Mg4OF6 (No. 137) / LDA / volume 10.1 Å³ per atom
ScMgB4 (No. 71) / PET-OMat-S (machine-learned potential) / transverse speed of sound in a polycrystal 7.227 km/s / elastic Debye temperature 1100 K
Ta2WSi6 (C222), Sn substituting for Si (next to 9 Si, 2 Ta and 3 W), 16.7% Sn / LAK / density of states within about 0.4 eV of the Fermi level 0.231 states/eV per atom
A15 triniobium tin (No. 223), neutral Sn on the Nb site (Sn_Nb), supercell of 32 atoms, under tin-rich conditions / r2SCAN / formation energy 0.06 eV
ordered Mg0.125Cd0.125Zn0.75O (No. 44) / MACE-MPA-0 (machine-learned potential) / bulk modulus 105 GPa
ordered GaP0.5As0.25Sb0.25 (No. 160) / PBE0 / theoretical band gap 0.83 eV
Sn3HfGe2Si2O16 (No. 1) / PBE / theoretical band gap 3.00 eV
In2BrI (Amm2), sheet, 1 layer / LDA (remark: doubtful) / electron affinity 2.78 eV
ordered PtGe0.5Si0.5, film with its surfaces parallel to the (100) planes, thickness ≈ 8 Å, indexed as {110} in the underlying tetragonal cell / PBE / lattice constant a 4.976 Å / lattice constant b 5.059 Å / mean distance to the nearest neighbour 2.475 Å / height between the outermost atoms 5.277 Å
(11-20) CdSiNSb surface (No. 156), 5.9 Å thin film / PBEsol / electron affinity 4.12 eV
CuAl2-type RhZr2 / r2SCAN / density of states within about 0.2 eV of the Fermi level 1.289 states/eV per atom
Al3MgB8 (No. 47), neutral C in an interstitial position (C_i), 48-atom supercell, elemental reference states / PET-OMat-S (machine-learned potential) / formation energy 2.94 eV
ordered In0.5Al1.5O3 (No. 146), neutral missing Al atom (V_Al) (site 1 of 3), 40-atom supercell, elemental reference states / PBEsol / formation energy 11.83 eV
SnSi5Ge6 (Pmm2), Sb substituting for Ge (site 4 of 4), 1 in 12 / PBEsol / lattice constant a 3.983 Å / lattice constant b 12.29 Å / lattice constant c 5.570 Å / mean distance from the doped site to its 4 nearest neighbours 2.692 Å / change in volume per atom 2.042 %
Nb2WMoSe8 (Pmm2) / LDA / density of states within about 0.4 eV of the Fermi level 0.422 states/eV per atom
HfO2 (P42/nmc), (100) surface, 7.1 Å film / rev-vdW-DF2 (remark: doubtful: it includes the strain energy of another functional's geometry) / surface energy 1.37 J/m²